Calculated properties

Task: estimate the transition-state theory on RPBE with r²SCAN+rVV10's prefactor result for a single ruthenium adatom on Cu(111) whose surface layer is a quarter Mg (remark: not checked against measurements; functionals disagree on its spin; the added element's arrangement is assumed; the prefactor is assumed, and may be tenfold off).
Answer: surface exchange rate per path for the adatom at 25 °C 100 s⁻¹, surface exchange rate per path for the adatom at 100 °C 13000 s⁻¹, surface exchange rate per path for the adatom at 250 °C 3.4e+06 s⁻¹ and surface exchange rate per path for the adatom at 400 °C 7.3e+07 s⁻¹